Calculated properties

## trimethylsilyl-passivated SiO2 (101) surface (α-cristobalite model) with 2.4 ≡Si-O-SiMe3 and 2.4 OH per nm², etch step (*O)Si(CH3)3 + HCl(g) + H2O(g) → (*O)SiCl(CH3)2 + CH4(g) + H2O(g) (HCl replacing CH3, with H2O as the proton's relay), 1.63 nm² supercell
ωB97M-V//r2SCAN+rVV10 results
remark: r2SCAN+rVV10 missed its lab check on barriers; a higher saddle may lie on the way
activation barrier (from the adsorbed state): 2.43 eV
transition-state energy (relative to the separated reactants): 1.30 eV
reverse barrier (from the adsorbed products): 3.05 eV